Computed values

3R-molybdenum disulfide [R3m], 2D slab, N = 2 layers / PBE+D3(BJ) (remark: doubtful) / electron affinity χ: 4.19 eV [lab value: MoS2 (P63/mmc): electron affinity 4 eV]
cubic Si4Ge3C [P-43m] / PBE / DOS near EF (about ±0.4 eV): 0.100 states/eV per atom / frequency of the highest optical mode at Γ in the computed cell: 547.4 cm-1 / mixing enthalpy with respect to F-43m SiGe and F-43m SiC: 268.6 meV atom⁻¹
trigonal intermetallic Ba2SrHg3 [P-3m1] / PBEsol / average distance from each atom to its closest neighbor: 3.460 Å / cell length a: 5.705 Å / cell parameter along the c axis: 6.997 Å / average distance between Sr and its 8 nearest neighbours: 3.485 Å / average distance between Ba and its 8 nearest neighbours: 3.501 Å
monoclinic GaAl3PAs3 [Pm] / HSE06 / calculated bandgap: 1.96 eV
orthorhombic magnesium titanium nitride MgTiN2 (001) surface [Pnma], film thickness 10.7 Å / r²SCAN / calculated smallest direct gap: 1.499 eV
monoclinic zirconium titanium tin telluride ZrTi2SnTe8 [P2/m], In substitutional on Sn (InSn), sublattice concentration 1/4 / PBE+D3(BJ) / cell length a: 6.379 Å / b-axis length: 7.798 Å / cell parameter along the c axis: 6.759 Å / avg. dopant–NN distance (6 neighbors): 2.962 Å / volume change per atom: -0.226 %
orthorhombic niobium titanium oxide NbTi3O8 [Cmmm], In substitutional on Ti (InTi) (site 1 of 2), sublattice concentration 1/6 / PBEsol / cell length a: 6.583 Å / b-axis length: 6.651 Å / cell parameter along the c axis: 6.020 Å / avg. dopant–NN distance (6 neighbors): 2.132 Å / volume change per atom: 2.733 %
orthorhombic Ag5PS4Cl2 [Amm2], Sb substitutional on S (SbS) (4-fold site), sublattice concentration 1/12 / r²SCAN (remark: doubtful) / total spin moment per cell: 1 μ_B